According to ωB97M-V with measured sublimation enthalpies and rev-vdW-DF2's formation energy of the solid, the reaction Ti(CH3)2Cp2(g) + 2 SiH3N(CH3)2(g) → TiSi2(s) + 2 CpH(g) + 2 CH3NCH2(g) + 1/2 C2H4(g) + 3 H2(g) + CH4(g) (remark: this method missed its lab check) has a reaction enthalpy at 298 K of 2.07 eV. At the ωB97X-D3(BJ) level, the gas-phase reaction Mo(MeCp)(CO)(NO) + SiH3NHSiH3 → MoH(N(SiH3)2)(MeCp)(CO)(NO) (second reactant: a molecular model of an imide bridge; surface modeled: silicon nitride) (remark: the path may end in a higher isomer of the product) shows a Hirshfeld charge on the Mo in the product of 0.51 e.